Calculated properties

NH3 adsorbed at the a-HfO2 surface with an F density of 6.7 per nm², coverage 0.84 per nm², intact | r2SCAN+rVV10 (remark: one small patch, and a learned potential made the glass; the surface is metastable, as it has a lower form; a bond of the surface opens) | sum of the net atomic Bader charges over the adsorbate: 0.12 e | vacuum energy level shift on adsorption: -0.64 eV
BH2 adsorbed on Mo(110) precovered with 10.7 O per nm², 1.12 nm² cell | rev-vdW-DF2 (remark: the layer rearranges into a higher form than its reference, and a lower one may exist; the layer has a lower arrangement that the search missed) | Bader net charge Q_ads: -0.57 e | change in surface work function after adsorption: 0.18 eV | maximum harmonic vibrational wavenumber of the adsorbate: 2478 cm^-1
CH3C(CH)CHC(CH2)CH2/Ru(10-15) adsorption system | rev-vdW-DF2 | Bader net charge Q_ads: -0.62 e | adsorption-induced work function shift Δφ for a surface area of 1.35 nm² per adsorbate: -0.53 eV | maximum harmonic vibrational wavenumber of the adsorbate: 3069 cm^-1
SiHCl2 on tetragonal WSi2(112) with Si termination | rev-vdW-DF2 (remark: some starts fell apart, so it may be short-lived) | Bader net charge Q_ads: -0.18 e | adsorption-induced work function shift Δφ for a surface area of 1.24 nm² per adsorbate: 0.25 eV | maximum harmonic vibrational wavenumber of the adsorbate: 2146 cm^-1
Al(Me-amd)Cl adsorbed on Al/Co-terminated CoAl(110), Me-amd: N,N'-dimethylacetamidinate | rev-vdW-DF2 | Bader net charge Q_ads: 0.55 e | adsorption-induced work function shift Δφ for a surface area of 0.91 nm² per adsorbate: -1.23 eV | maximum harmonic vibrational wavenumber of the adsorbate: 3051 cm^-1
Sb(NMe2)3 adsorbed on hydroxylated α-Al2O3(0001), with 15.3 bridging OH per nm², coverage 0.73 per nm², intact | r2SCAN+rVV10 | sum of the net atomic Bader charges over the adsorbate: 0.05 e | vacuum energy level shift on adsorption: -0.10 eV
benzene adsorbed on TiN(111), with a full layer of NH in the places of the next N, coverage 1.08 per nm², intact | r2SCAN+rVV10 (remark: an idealized termination) | sum of the net atomic Bader charges over the adsorbate: 0.01 e | Φ(with adsorbate) − Φ(without adsorbate): -0.01 eV
Zn(C2H5)/Rh(111) adsorption system | rev-vdW-DF2 | Bader net charge Q_ads: 0.30 e | adsorption-induced work function shift Δφ for a surface area of 1.01 nm² per adsorbate: -0.30 eV | maximum harmonic vibrational wavenumber of the adsorbate: 3008 cm^-1
chain-C6 adsorbed on Si-terminated PtSi(011) (axes b < a < c), chain-C6: a chain of bare carbon atoms | rev-vdW-DF2 | Bader net charge Q_ads: -1.60 e | adsorption-induced work function shift Δφ for a surface area of 1.58 nm² per adsorbate: 0.07 eV | maximum harmonic vibrational wavenumber of the adsorbate: 2073 cm^-1
NH adsorbed on Si-terminated NiSi2(111) | rev-vdW-DF2 | Bader net charge Q_ads: -1.28 e | adsorption-induced work function shift Δφ for a surface area of 1.15 nm² per adsorbate: -0.15 eV | maximum harmonic vibrational wavenumber of the adsorbate: 3330 cm^-1
Ir(CH2CCH2) adsorbed at the (011) face of IrSi with Si termination (axis convention b < a < c) | rev-vdW-DF2 | Bader net charge Q_ads: -1.32 e | adsorption-induced work function shift Δφ for a surface area of 1.57 nm² per adsorbate: -0.28 eV | maximum harmonic vibrational wavenumber of the adsorbate: 3053 cm^-1
MoOCl4/RuAl(110) adsorption system with a bare substrate, coverage 1.00 per nm², intact | r2SCAN+rVV10 (remark: at best metastable, as a reacted form is lower in r2SCAN+rVV10) | sum of the net atomic Bader charges over the adsorbate: -2.00 e | Φ(with adsorbate) − Φ(without adsorbate): 0.64 eV